Computed values

MACE-MPA-0 (machine-learned potential) predicts that BrCl3Tl4 (Pm-3m, No. 221) has a TlBr–TlCl mixing energy (Fm-3m endmembers as reference) of 4.468 meV atom⁻¹.

PW91 gives BrClTl2 (P4/mmm, No. 123) a TlBr–TlCl mixing energy (Fm-3m endmembers as reference) of 8.072 meV atom⁻¹.